First-principles data

Si, Au_Si–Na_i center, net spin 1 μB at charge +1 and 0 μB at charge 0; DD-r2SCAN (remark: the spin is unsure); generalised configuration coordinate offset ΔQ between the +1 and 0 charge states: 1.58 amu^½ Å; ΔR_max between charge states +1 and 0: 0.10 angstrom
short-circuited Cu(111)/Pca2_1-Hf0.5Zr0.5O2(001)/Cu(111) heterostructure, 8 cation planes thick, ordered alloy, fcc Cu strained to fit the film, abrupt single-domain model, polarization counted from cubic fluorite, polarized from bottom to top, with one O moved from the film's outermost layer into the electrode at the bottom interface, one per 79 Å², neutral cell; PBEsol on r2SCAN+rVV10 geometries (remark: the same calculation in r2SCAN+rVV10 missed its lab check; the moved atom left the layer that it was put in; includes the electrode's rearranging); energy to remove that O from the film and insert it into the electrode: 0.38 eV
ordered Ga0.25Al0.75P (P-43m), Nb_Ga defect, an ordered alloy, in the growth that favours it most, with chemical potentials relative to the elements of -1.22 eV for Nb and -0.06 eV for Ga; r2SCAN with HSE06 band edges (remark: not checked against measurements); formation energy (charge +2, Fermi level at VBM): 1.43 eV; formation energy (charge +1, Fermi level at VBM): 1.84 eV; formation energy (charge 0, Fermi level at VBM): 2.83 eV; formation energy (charge -1, Fermi level at VBM): 5.25 eV; formation energy (charge -2, Fermi level at VBM): 8.18 eV; formation energy with the Fermi level at midgap: 2.83 eV
4H-SiC, substitutional F impurity at the C site complexed with a substitutional vanadium impurity at the Si site, 4H polytype, charge +1, spin 3/2, on the hexagonal site of C and the quasi-cubic site of Si, about C1 symmetry, nucleus: F with 2 Si at 1.91 Å and 1 V at 2.05 Å, part of the defect, 2.05 Å from the atom with the most spin; DD-PBE0 on HSE06 geometries (remark: this charge is never the stable one; a state with opposed spins is lower; the ground state is unsure); isotropic part of the fluorine-19 hyperfine coupling: 317 MHz; anisotropic ¹⁹F hyperfine constant b (A∥ = a + 2b): 25.8 MHz; atomic spin population (Voronoi partitioning): 0.145 electrons